Formula & Space group & System & Method & Result \\
\hline
ZnLi$_{4}$O$_{3}$ & C2, no. 5 & - & r2SCAN & mass per unit volume 3.22 g/cc; ΔE vs. competing phases 23 meV/atom; cohesive energy (E$_{coh}$) 3.93 eV per atom \\
Zn$_{2}$PF & I$\bar{4}$2d, no. 122 & - & a learned potential & ΔE (lowest other structure found in a search minus this crystal, both relaxed by MLIP only) -137 meV/atom \\
GaTbLi$_{2}$ & Fm$\bar{3}$m, no. 225 & temperature: 300 & scattering in proportion to the density of states in r²SCAN with spin-orbit coupling & undoped Seebeck coefficient at room temperature (scattering rate proportional to the DOS) -18 μV/K \\
MgB & P6$_{3}$/mmc, no. 194 & - & r²SCAN+rVV10 & mean atomic volume 12.6 Å^3/atom \\